DFT-PBEsol gives GeSi₇ (Amm2) (-0.5% biaxial strain in the (100) plane) (remark: doubtful) a CBM effective mass of 0.31 m0.
DFT-PBEsol predicts that MgZnSc₄O₈ (F-43m) has a CBM effective mass of 0.53 m0.
DFT-r2SCAN predicts that Li₂BiNbO₆ (R-3) (+1% biaxial strain in the (0001) plane, other dimensions held) has a CBM effective mass of 0.67 m0.
r2SCAN+D3(BJ) predicts that Mo2Se3Te (Imm2) (+3% biaxial strain in the (010) plane) has a CBM effective mass of 0.62 m0.
DFT-PBE predicts that Lu₂Si₃N₄O₃ (P-42₁m) has a CBM effective mass of 0.47 m0.
rVV10 gives Mg₄ZrN₄ (P-43m) (+1.5% biaxial strain in the (001) plane) a CBM effective mass of 0.37 m0.
mBJ predicts that CaBaHf₂O₆ (Amm2) (on the lattice of CaPbHf2O6) has a CBM effective mass of 0.66 m0.
DFT-PBE gives β-Li2TiO3 (C2/c) (-1% biaxial strain in the (100) plane) a CBM effective mass of 1.75 m0.
DFT-PBE predicts that a 2D slab of Ge₂SSe (remark: doubtful) has a CBM effective mass of 0.20 m0.
DFT-PBEsol gives Mg5ZnO6 (C2/m) (-1.2% uniaxial strain along [100]) a CBM effective mass of 0.33 m0.
DFT-r2SCAN gives Ba₂ZnN₂ (I4/mmm) (-2% biaxial strain in the (100) plane) a CBM effective mass of 0.63 m0.
DFT (LDA) gives GaAlB₂N₄ (Pmm2) a CBM effective mass of 0.51 m0.
DFT-r2SCAN predicts that a 2D slab of VReS₄ (-1% biaxial strain in its plane) has a CBM effective mass of 0.55 m0.
DFT (LDA) gives ZrHf3O8 (Cmmm) (+3.6% shear strain between [001] and [100]) a CBM effective mass of 0.80 m0.
revTPSS gives Hf₂TiSnO₈ (P-42m) (remark: doubtful) a CBM effective mass of 1.51 m0.
DFT-PBE predicts that GeHf₂N₄ (P2₁/m) has a CBM effective mass of 0.41 m0.
DFT-PBEsol gives CdS (P6₃mc) a CBM effective mass of 0.12 m0. Measurements on CdS (wurtzite, zincblende) find an electron mass of 0.21 m_e (300 K).
GLLB-SC gives SnPbHf₂O₆ (Amm2) (+1% biaxial strain in the (010) plane) a CBM effective mass of 0.40 m0.
DFT-PBE gives In₂Ge₂O₇ (Fd-3m) (-1% biaxial strain in the (110) plane) a CBM effective mass of 0.18 m0.
DFT-r2SCAN gives HfZrO₄ (P-4m2) (at 4 GPa) a CBM effective mass of 0.87 m0.
DFT-PBE predicts that TaVO5 (Pm) (on the lattice of TaNbO5) (remark: doubtful) has a CBM effective mass of 0.79 m0.
DFT-PBEsol gives Ge₂SbS₂I₃ (Cmcm) (at 2 GPa) a CBM effective mass of 0.20 m0.
DFT-r2SCAN predicts that Pb₂ZrTiO₆ (Pmm2) (remark: doubtful) has a CBM effective mass of 1.16 m0.
mBJ gives Zr3SiO8 (C2/m) a CBM effective mass of 0.84 m0.